Crystal & Symmetry & System & Method & Remark & ²⁷Al isotropic hyperfine coupling constant [MHz] & Axial part b of the aluminum-27 hyperfine interaction (A∥ = A_iso + 2b) [MHz] \\
\hline
AlN & - & aluminum–nitrogen divacancy (V(Al)–V(N)), charge +3, spin 3/2, about Cs symmetry, nucleus: Al with 4 N at 1.87 to 1.88 Å, 1.88 Å from the atom with the most spin, mean of 2 alike & DD-PBE0 on HSE06 geometries & a state with opposed spins is lower; the ground state is unsure; the isotropic part lacks core polarization & -9.62 & 0.47 \\
α-Al2O3 & R-3c & Fe on Al's site, charge -1, spin 2, about C1 symmetry, nucleus: Al with 6 O at 1.86 to 1.98 Å, 3.43 Å from the atom with the most spin & DD-PBE0 on HSE06 geometries & the isotropic part lacks core polarization & 1.73 & 0.59 \\
alpha-quartz SiO2 & - & Al-F pair (Al(Si)–F(i)), charge +1, spin 1/2, about C1 symmetry, nucleus: Al with 4 O at 1.66 to 1.86 Å, part of the defect, 1.74 Å from the atom with the most spin & r2SCAN on HSE06 geometries & a lower, rearranged state exists; HSE06, which gave the structure, may spread the hole too far; the isotropic part lacks core polarization & -28.3 & 0.62 \\
diamond cubic Si & Fd-3m & Al on Si's site next to a vacancy of Si, charge 0, spin 1/2, about C2h symmetry, nucleus: Al with 6 Si at 2.75 to 2.80 Å, part of the defect, 2.75 Å from the atom with the most spin & PBEsol on HSE06 geometries & sensitive to the k-mesh; the isotropic part lacks core polarization & -27.0 & -0.20 \\
ZnO & - & Al-vacancy pair (Al(Zn)–V(Zn)), charge +1, spin 1, about Cs symmetry, nucleus: Al with 4 O at 1.73 to 1.81 Å, part of the defect, 4.8 Å from the atom with the most spin & PBEsol on HSE06 geometries & the isotropic part lacks core polarization & -0.42 & 0.08 \\